r²SCAN run on Cr4Ga (No. 87) finished: density of states within about 0.2 eV of the Fermi level = 0.669 states/eV per atom, shear modulus (Hill average) = 129.4 GPa, Young's modulus (Hill average) = 329.1 GPa, elastic constant C11 = 406.7 GPa, elastic constant C12 = 145.2 GPa, elastic constant C13 = 162.1 GPa